1. Na2SiSe4 (#12): r2SCAN+rVV10 density-of-states mass of conduction electrons 0.78 m0, N_c at room temperature 1.7e+19 cm^-3, energy offset of the second conduction band from the first 0.96 eV, hole eff. mass 0.95 m0, hole density-of-states effective mass 1.2 m0, 300 K effective density of valence-band states N_V 3.2e+19 cm^-3